DFT results

- (010)-oriented monoclinic SnNaF<sub>2</sub>Br surface [P2<sub>1</sub>/m, No. 11], 6.1 Å film: DFT (PBEsol) electron affinity 1.98 eV
- Li2SrSnSe4 [I-42m], (100) surface, 7.0 Å film: hybrid DFT (HSE06) electron affinity 3.73 eV
- monoclinic Sn<sub>3</sub>Nb<sub>2</sub>S<sub>10</sub> [C2/m, No. 12], freestanding sheet, 2 layers: HSE06+D3(BJ) electron affinity 5.54 eV
- (010)-oriented orthorhombic CdTlBr<sub>3</sub> surface [Pnma, No. 62], 6.1 Å film: DFT (r2SCAN) electron affinity 3.22 eV
- (100)-oriented orthorhombic Al<sub>2</sub>In<sub>3</sub>Sb<sub>5</sub> surface [Imm2, No. 44], 4.5 Å film: HSEsol electron affinity 3.61 eV
- Rb2PdH4 [P42/mnm], (100) surface, 14.5 Å film: DFT (r2SCAN) electron affinity 1.39 eV
- hexagonal GaInSeTe [P6<sub>3</sub>mc, No. 186], freestanding sheet, 1 layer: r2SCAN+D3(BJ) (remark: doubtful) electron affinity 3.97 eV
- (100)-oriented orthorhombic SrBa<sub>2</sub>Cl<sub>6</sub> surface [Immm, No. 71], 10.1 Å film: DFT (PBEsol) electron affinity 1.40 eV
- (010)-oriented orthorhombic AuRa<sub>2</sub>O<sub>3</sub> surface [Immm, No. 71], 8.9 Å film: DFT (r2SCAN) electron affinity 1.38 eV
- (100)-oriented monoclinic InAgBaP<sub>2</sub> surface [C2/m, No. 12], 12.9 Å film: HSE12 electron affinity 2.91 eV
- Pb4O2SBr2 [C2/m], sheet, 1 layer: HSE12+SOC electron affinity 3.56 eV
- (100)-oriented tetragonal Zn<sub>3</sub>Se<sub>2</sub>Te surface [I-4m2, No. 119], 4.1 Å film: N12 electron affinity 3.07 eV